| Formula | System | Theory | Remark | Core-level Co 2p3/2 binding-energy shift (relative to the substrate's own line) [eV] | Initial-state part of the Co 2p3/2 shift (relative to the substrate's own line) [eV] | Final-state (screening) part of the Co 2p3/2 shift (relative to the substrate's own line) [eV] |
|---|---|---|---|---|---|---|
| uncovered (0001) face of cobalt | surface Co atom (bonded to 9 Co, and to O of the adsorbate; 0.1 Å above the adsorbate-free surface's top heavy atom; one of 2 alike) beside intact adsorbed acetone, θ = 1.19 nm⁻² | r2SCAN ΔSCF on r2SCAN+rVV10 geometries | about the mean of a spin-split line | -0.06 | -0.11 | 0.05 |